First-principles data

Formula	Space group	Case	Functional	Remark	Result
Fm-3m LiCl(100) on P21/c La2SiO5(100)	-	-	r2SCAN+rVV10	-	work of separation 0.776 J/m²; shortest distance across 1.86 Å; interface dipole 0.836 eV
SrCu2O2(100) on top of hexagonal MoS2(0001)	-	-	r2SCAN+rVV10	-	work of separation 0.676 J/m²; shortest distance across 2.20 Å; interface dipole -0.660 eV
Sb–CdSe(10-10) interface	-	-	r²SCAN	-	interface energy 0.239 J/m²
La2ScAlO6	I4/m	(100) facet	r²SCAN	-	surface energy 1.23 J/m²
TaMoN(001) on top of CaO(100)	-	-	r2SCAN+rVV10	this method failed a lab check: work of separation	work of separation 0.722 J/m²
P-3m1 SrMg2Bi2(10-11) on Fm-3m AgCl(110)	-	-	r2SCAN+rVV10 with HSE06 band edges	-	valence offset (film less substrate) 2.34 eV; conduction offset (film less substrate) 0.542 eV
Al2O3 with an Y3Pt metal gate	-	-	r2SCAN with HSE06 band edges	a learned potential made the glass; doubtful	hole barrier 4.98 eV
InxGa1−xAs (x = 0.875)/Al0.625Ga0.375As0.25Sb0.75 heterojunction grown on In0.375Al0.625As(001)	-	-	HSE06 with spin–orbit coupling	-	electron barrier from the first layer into the second 1.04 eV; hole barrier from the first layer into the second -0.319 eV; calculated first layer's gap 0.376 eV; calculated second layer's gap 1.09 eV
Nb(110) on top of TiAl(101)	-	-	r2SCAN+rVV10	-	work of separation 4.03 J/m²; shortest distance across 2.55 Å; contact potential 0.159 eV
FeSi2(010) grown on KBrO3(11-20)	-	-	r2SCAN+rVV10 with HSE06 band edges	-	valence offset (film less substrate) 1.80 eV; conduction offset (film less substrate) -1.36 eV
Au(111) on top of SrO(100)	-	-	r2SCAN+rVV10	this method failed a lab check: work of separation	work of separation 0.845 J/m²
BiOCl(001) grown on BiOBr(001)	-	-	r2SCAN+rVV10 with HSE06 band edges	-	valence offset (film less substrate) -0.311 eV; conduction offset (film less substrate) 0.257 eV